Calculated properties

At the r²SCAN with HSE06 band edges level, antisite Li on the Ca sublattice (LiCa) in Li2CaGeO4 [I-42m, #121] (defect formation energy minimized over growth conditions) (remark: further charges may be stable) shows a formation energy for E_F in the middle of the band gap of 0.34 eV.